Simulation summary

* gas-phase ion-pair formation e⁻ + InMe3 → InMe2⁺ + CH3⁻ + e⁻: B2GP-PLYP-D3(BJ)//ωB97X-D3(BJ) (remark: not checked against measurements) thermochemical reaction threshold ΔE(0 K) 8.46 eV
* La-Ta co-doped Pbcn Hf0.5Zr0.5O2 (3.12 cat.% La, 3.12 cat.% Ta), σ = 0, single SQS configuration, Hf15Zr15LaTaO64: r2SCAN+rVV10 effective coordination number of Ta 5.7, average first-shell bond length of Ta 1.988 Å, effective coordination number of O 2.8, average first-shell bond length of O 2.087 Å
* the gas-phase dissociative ionization e⁻ + WCl2Br2 → WCl2Br + Br⁺ + 2 e⁻: CCSD(T)//ωB97X-D3(BJ) (remark: not checked against measurements) thermochemical reaction threshold ΔE(0 K) 14.83 eV
* clean Mo(110), reaction [C2H3N3]* + Mo(CO)6 → [C2H3N3]Mo(CO)5* + CO at a full inhibitor layer of 1,2,4-triazole (bound by triazole → C2H3N3*; 2.6 per nm²), 1.54 nm² supercell, gas pressure 10 Pa: transition-state theory on optB88-vdW//r2SCAN+rVV10 (remark: not checked against measurements; from a constrained structure, not a true saddle; with estimated vibrations) log10(net TOF / s⁻¹) at 150 °C, without competing reactions -7.3, log10(net TOF / s⁻¹) at 250 °C, without competing reactions -6.3, log10(net TOF / s⁻¹) at 350 °C, without competing reactions -5.6
* Zn and Hf co-doped wurtzite GaN (16.7% and 16.7% of cation sites, respectively), zero stress, single Ga32Zn8Hf8N48 SQS, homogeneous polarization switching via the nonpolar h-BN-like phase: r2SCAN+rVV10 average anion displacement relative to the cations 1.236 Å, mean effective charge of an anion over its switching displacement -2.98 e
* otherwise H-passivated Si(001)-(2×1) surface, band of the bend of H bonded to Ge and Si (the higher in wavenumber of 2 such; one mode per cell) at the reacting site after the step Cl* + H* → HCl(g) (with both atoms from the first of two neighbouring top atoms that aren't dimerised (SiH-Cl and GeH-H); each site atom also has an outer H), 2.4 nm² supercell: rev-vdW-DF2 (remark: not checked against measurements; the product may have lower forms) IR intensity per cell from the dynamic dipole normal to the surface 0.0 km/mol
* dissociative ionization of gaseous AlH2(OH2) by electron impact to give AlH2 + H2O⁺ + 2 e⁻: PBE0-D3(BJ)//ωB97X-D3(BJ) (remark: not checked against measurements) thermochemical reaction threshold ΔE(0 K) 13.03 eV
* WF6 adsorbed on bare C54-TiSi2(001), coverage 0.64 per nm², intact: optB88-vdW (remark: the thin slab distorts; the surface is metastable, as it has a lower form; at best metastable, as a reacted form is lower in r2SCAN+rVV10) shortest bond length between an F atom of the adsorbate and an Ti atom of the surface 1.96 Å
* an extra Al atom in amorphous Zr2Al2O7, charge +3, mean over cells: DD-PBE0 on r2SCAN geometries (remark: not checked against measurements; a learned potential made the glass) E_m (10 Å, from lowest-energy site) 3.49 eV
* an isolated pair of neutral F and Re atoms, lowest electronic state found: scalar-relativistic r2SCAN highest occupied molecular orbital energy at a separation of 1.1 Å -4.39 eV, highest occupied molecular orbital energy at a separation of 1.2 Å -4.25 eV, highest occupied molecular orbital energy at a separation of 1.3 Å -4.24 eV, highest occupied molecular orbital energy at a separation of 1.4 Å -4.48 eV, highest occupied molecular orbital energy at a separation of 1.5 Å -4.80 eV, highest occupied molecular orbital energy at a separation of 1.6 Å -4.87 eV
* gas-phase reaction BiMe2(SiMe3) → BiMe2 + SiMe3: a collision-limit estimate on CCSD(T)//PBE0-D3(BJ) (remark: not checked against measurements) log10 k_∞ (s⁻¹), upper bound, 200 °C -6.6, log10 k_∞ (s⁻¹), upper bound, 300 °C -2.2, log10 k_∞ (s⁻¹), upper bound, 400 °C 0.9
* single Mn atom on free-standing graphene with a single C vacancy (biaxial tension, 2%): HSE06+rVV10 on r2SCAN+rVV10 geometries (remark: the same calculation in r2SCAN+rVV10 missed its lab check) −ΔE_ads at the most stable site, relative to the free atom 5.71 eV, transition-state energy for penetration relative to the free atom -3.59 eV
* reaction of adsorbed H2 with adsorbed Cl to give adsorbed HCl and adsorbed H on the (100) surface of TiN terminated by both N and Ti: rev-vdW-DF2 (remark: freeing the products takes more than this barrier; a reactant or product has no intact minimum) H–H separation in the transition state of the bond undergoing scission 3.76 Å, transition-state H–Cl distance for the bond being formed 1.30 Å, rigid-slab imaginary frequency at the first-order saddle point, given as a positive number 211 cm^-1, Q_ads^TS (Bader, net) -0.51 e, ZPVE correction to the forward barrier height -0.03 eV
* amorphous SiO2 with 2.1 OSiMe3 and 2.1 OH per nm², recoil ejection of H from the surface, individual trajectory of hydrogen recoiling perpendicularly outward from the very top of the slab, initial kinetic energy 4.964 eV, 1 H–C bond to the surface, 0 K, 1.45 nm² cell: r2SCAN molecular dynamics (remark: a learned potential made the glass) restoring force on H at 1.86 fs 4.42 eV/Å, restoring force on H at 4.44 fs 3.51 eV/Å, restoring force on H at 8.74 fs 1.09 eV/Å, restoring force on H at 20 fs 0.15 eV/Å, restoring force on H at 42.08 fs 0.01 eV/Å
* wurtzite GaN with Sc on 4.17% of the cation sites, stress-free, one quasi-random Ga46Sc2N48 cell, single domain: r2SCAN+rVV10 (remark: not checked against measurements) piezoelectric constant e33 0.87 C m⁻², piezoelectric constant e31 -0.45 C m⁻², piezoelectric constant e15 -0.31 C m⁻², e31,f -0.69 C m⁻²
* CH3C(CH)CHC(CH2)CH2* + O* → CH3C(C)CHC(CH2)CH2* + OH* step on the (10-15) surface of Ru: r2SCAN+rVV10//rev-vdW-DF2 (remark: not checked against measurements) energy change of the surface reaction, each species adsorbed on its own -0.36 eV